DFT results

Within LAK on r²SCAN geometries, an O atom (bonded to 3 In and 1 Ga; 2.62 Å from the defect) at an O vacancy (charge +2; the missing O was bonded to 4 In; nearest metals In at 2.1 Å, In at 2.2 Å, In at 2.6 Å, In at 2.9 Å and In at 3.5 Å) in amorphous indium gallium zinc oxide with an atomic ratio of In:Ga:Zn = 2:1:1 (remark: such values missed their lab check; a learned potential made the glass) is found to have a ¹⁷O quadrupole coupling constant (C_Q) of -2.05 MHz.

Within RPBE-D3//r²SCAN+rVV10, O2 adsorbed at the bare (-111) face of monoclinic HfO2 (adsorbed as the whole molecule, 0.76 per square nanometre) (remark: not checked against measurements) is found to have an E_ads (negative for stable adsorption) of -0.09 eV.

The reaction Si-CH3 + H2 → Si-H + CH4 of one molecule with one Si-CH3 bond in organosilicate glass (SiCOH) with one methyl group to three Si (modelled as Si30C10O55H30) (at one 1.83 Å bond picked for a low product, with the attacked Si bonded to 3 O and 1 C, and the leaving C to 3 H and 1 Si at angles of 110°, 111° and 112° to the bond, at the transition state) was studied in r²SCAN+rVV10 (remark: the glass is a bond-switching model; other bonds change too), where its imaginary frequency ωi of the unstable mode in an otherwise rigid glass equals 1362 1/cm, its leaving-group distance d(Si–C_lg) at the attacked Si equals 2.13 Å, its Si(attacked)–H(attacking, from the molecule) distance equals 1.68 Å, its distance of the transferred hydrogen from the incoming molecule's attacking hydrogen equals 1.10 Å and its distance between the leaving C and the transferred H equals 1.40 Å.

A surface Rh atom (bonded to 9 Rh, and to 2 C of the adsorbate; 0.2 Å above the adsorbate-free surface's top heavy atom) beside intact adsorbed hexafluoroacetylacetone (enol) on uncovered (111) face of rhodium (surface coverage 1.01 nm⁻²) was studied in RPBE ΔSCF on r²SCAN+rVV10 geometries (remark: its lab check passed, but had no case like this), where its Rh 3d5/2 binding energy (referenced to the Fermi level, calibrated to one measured line) equals 307.27 eV and its EB(Rh 3d5/2) − EB(substrate Rh 3d5/2) equals 0.05 eV.

Within RPBE//rev-vdW-DF2, Mo(CH3C(CH2)(CH3)N)((CH3)3CN)Cl2 adsorbed on Mo(110) precovered with 6.8 N per nm² (slab area 1.75 × 10⁻¹⁴ cm² per cell) (remark: the same calculation in rev-vdW-DF2 missed its lab check on clean surfaces; the surface itself rearranges; the layer rearranges into a higher form than its reference, and a lower one may exist) is found to have a formation energy relative to Mo(s), CH4(g), NH3(g), HCl(g) and H2(g) of 7.44 eV and a shift in adsorption energy vs. the clean surface (positive if weaker) of 2.42 eV.

The reaction MoO2Cl* + H2 → MoHO2* + HCl on O-MoO2Cl*-bearing amorphous Ta2O5 surface with 4.7 OH per nm², made by O-H* + MoO2Cl2 → O-MoO2Cl* + HCl (1.27 nm² of surface per supercell) was studied in optB88-vdW//r²SCAN+rVV10 (remark: not checked against measurements; one patch of a glass that a learned potential made; the precursor's own reaction is doubtful; the reference surface relaxed to a lower form; the slab has a lower form), where its Ea from the adsorbed state equals 1.48 eV, its transition-state energy relative to the separated reactants equals 1.39 eV, its reaction energy before product desorption, relative to the separated reactants equals 1.12 eV, its overall reaction energy, separated reactants to separated products equals 1.52 eV and its by-product desorption energy equals 0.39 eV.

Within r²SCAN+rVV10, the reaction AlCl3 → AlCl2* + Cl* at a full inhibitor layer of aniline (bound by aniline → C6H6N* + ½ H2; 1.9 per nm²), less one molecule per cell, on bare Ru(0001) (1.57 nm² cell) is found to have a net Bader charge of the reacting Ru atom at the TS of -0.01 e, a net Bader charge of the reacting Al atom at the TS of 2.20 e and a net Bader charge of the reacting Cl atom at the TS of -0.68 e.

Substitutional Ni in diamond (carbon) (global-minimum configuration found for each charge state) was studied in r²SCAN (remark: the spin is unsure), where its minimum principal component of the elastic dipole tensor for q = 0 (positive = expansive) equals 14.5 eV, its P2 (q = 0), elastic dipole tensor eigenvalue with P1 ≤ P2 ≤ P3 (positive for expansion) equals 27.7 eV and its elastic dipole tensor, max. principal value (q = 0, > 0 for expansion) equals 27.7 eV.